| Crystal | Symmetry | System | lab value | Method | Result |
|---|---|---|---|---|---|
| AuCu<sub>4</sub> | I4/mmm | (110) facet, 3.8 Å thick | - | LDA | work function 5.27 eV |
| Ca<sub>2</sub>AsI | R-3m | (11-20) facet, 6.5 Å thick | - | HISS+SOC | electron affinity 2.61 eV |
| ZrTiCu | - | slab model of the (110) surface, thickness: approx. 9 Å | - | PBEsol | density of states within about 0.2 eV of the Fermi level 1.346 states/eV per atom |
| Ga<sub>2</sub>PAs | R-3m | (11-20) facet, 9.8 Å thick | GaP0.5As0.5 (alloy, F-43m): smallest direct gap = 2.04 eV (polycrystal, 1e+17 carriers per cm³, 300 K, electroreflectance) | HSE06 | computed smallest direct gap 1.476 eV |